Simulation summary

| formula | case | method | DOS within ~0.2 eV of EF [states/eV per atom] |
|---|---|---|---|
| NbS2 | sheet | r²SCAN+rVV10 | 0.877 |